DFT results

Q: What does GFN1-xTB (tight binding) give for SnC9Si6 (P3m1)?
A: The average volume per atom is 10.8 Å³ per atom.

Q: What does PBE+rVV10L give for ScCu$_{2}$ (I4/mmm) ((001) plane strained biaxially by -0.8%)?
A: The average volume per atom is 15.0 Å³ per atom.